PtCaN (P42/mmc), (110)-plane biaxial strain: +4.5% / HSE / calculated band gap 0.00 eV
Y3Si2 (P4/mbm) / HISS / N(E) within ~0.2 eV of EF 0.730 states/eV per atom
CdBe7S5Se3 (P3m1), +1.5% biaxial strain in the (0001) plane / r²SCAN / E_strained − E_unstrained 4.204 meV/atom / average in-plane stress (σxx + σyy)/2 (tensile > 0) 2.621 GPa
ZnHgCdSe3 (Imm2) / SCAN / calculated lowest direct bandgap 0.371 eV
Hf3VN4 (Pmm2) / rev-vdW-DF2 / N(E) within ~0.2 eV of EF 0.465 states/eV per atom
Al4Rh2Ir (Cmmm) / rev-vdW-DF2 / E_form -0.88 eV atom⁻¹
Cu4AgTi (F-43m) / HSE / wavenumber of the lowest-lying optical phonon at the Brillouin zone centre (negative if imaginary) 83.45 cm⁻¹
BaHN (I4mm) / r²SCAN (remark: without LO-TO splitting) / highest optical phonon frequency at Γ 3274 cm⁻¹
LaBr2 (R3m) / optB88-vdW / mean Fermi velocity ⟨vF⟩ 1.003 10⁵ m/s
MoW5N6 (P-6m2) / HSE / calculated band gap 0.00 eV
Zn2NiCu (P4/mmm) / r²SCAN / wavenumber of the lowest-lying optical phonon at the Brillouin zone centre (negative if imaginary) 136.1 cm⁻¹
Mo2ZrSi6 (C222) / GGA-PBEsol (remark: doubtful: the average over energy may be far from the value at the Fermi level itself, and can even change the other way) / N(E) within ~0.2 eV of EF 0.293 states/eV per atom
TiSi4TaC6 (P3m1), (10-10)-plane biaxial strain: +2.4% / r²SCAN+SOC / atomic volume 11.9 Å³/atom
ZnHg3SeTe3 (Pmm2) / GAM / G_VRH 13.15 GPa / Hill-averaged Young's modulus 34.34 GPa / ν (Hill average) 0.306 / longitudinal sound velocity vl (polycrystalline) 2.678 km s⁻¹ / aggregate shear-wave velocity VS 1.415 km s⁻¹ / ΘD (elastic) 143.0 K
Cu5V (Cmmm) / MACE-MPA-0 (machine-learned potential) (remark: not the ground state) / atomic volume 12.5 Å³/atom
GaYSe3 (P3m1) / r²SCAN+D3(BJ) / atomic volume 26.5 Å³/atom
NiVSrAs2 (I-4m2) / N12 / N(E) within ~0.2 eV of EF 0.574 states/eV per atom / spin polarisation near the Fermi level 51.68 % / largest on-site spin moment 0.850 μB
Sc4YAl3N8 (R3m) / r²SCAN+D3(BJ) / average electron effective mass 0.36 m_e
Mo6CuAl (Pm-3) / GGA-PBEsol / ρ(300 K) 57.1 μΩ-cm
MnCs2I5Br (I4mm) / GGA-PBEsol / atomic volume 38.1 Å³/atom
ZnAu3 (Pm-3m) / HSE / E_form -0.15 eV atom⁻¹
Nb3Ta2TiN6 (P3m1) / GGA-PBEsol / wavenumber of the lowest-lying optical phonon at the Brillouin zone centre (negative if imaginary) 73.77 cm⁻¹ / ab-plane electron-phonon resistivity at 300 K 29.03 μΩ-cm / phonon-induced electrical resistivity in the c direction at 300 K 99.52 μΩ-cm / dimensionless electron–phonon coupling λel-ph 0.226 / mean free path le of conduction electrons at 300 K 10.37 nm
Cu3Au-type SnPt3, (111)-plane biaxial strain: +0.5% / GGA-PBEsol / N(E) within ~0.2 eV of EF 0.311 states/eV per atom / mean Fermi velocity ⟨vF⟩ 3.087 10⁵ m/s / E_strained − E_unstrained 0.841 meV/atom / average in-plane stress (σxx + σyy)/2 (tensile > 0) 1.629 GPa
VTl2F4 (I4/mmm), +1.6% biaxial strain in the (001) plane / HSE / net magnetization 0.43 μ_B/atom
Ba2N2F (C2/c), (001)-plane biaxial strain: -1% / GGA-PBEsol / N(E) within ~0.2 eV of EF 0.367 states/eV per atom / E_strained − E_unstrained 0.876 meV/atom / average in-plane stress (σxx + σyy)/2 (tensile > 0) -0.842 GPa
Al2Co4NbTi (Pmm2) / LAK (remark: doubtful: the average over energy may be far from the value at the Fermi level itself, and can even change the other way) / N(E) within ~0.2 eV of EF 0.788 states/eV per atom
Al5GaSb5As (Cm) / HSE / calculated band gap 1.50 eV
W2V (I4/mmm) / PET-OMat-S (machine-learned potential) / wavenumber of the lowest-lying optical phonon at the Brillouin zone centre (negative if imaginary) 160.3 cm⁻¹
Rh4Zr4As3P (P-43m) / GGA-PBEsol / atomic volume 18.0 Å³/atom
Ga4Zn2YCa (Amm2) / HISS / calculated band gap 0.00 eV
NiRhYB2C (I-4m2) / GGA-PBEsol / E_form -0.64 eV atom⁻¹
A15 V3Au (Pm-3n) / r²SCAN+SOC / N(E) within ~0.2 eV of EF 1.610 states/eV per atom